Computed values

Q: What does r²SCAN+rVV10 give for a Hf atom (in C13H17HfO; bonded to O and 10 C, and to O of the surface) of reacted Hf(MeCp)2Me(OMe) (split into C13H17HfO (on Mo and O) and CH3 (on Mo)) on (110) surface of molybdenum with a 2×1 superstructure of oxygen in threefold hollows at half-monolayer coverage (adsorbate coverage of 0.55 per nm²) (remark: other products may be lower)?
A: The Hf-O bond distance is 2.07 angstrom, the shortest Hf–C bond is 2.49 angstrom, the largest bonded Hf–C distance is 2.62 angstrom, the Hf–O bond length to the surface is 2.10 angstrom and the height above the topmost non-hydrogen atom of the adsorbate-free surface is 2.2 angstrom.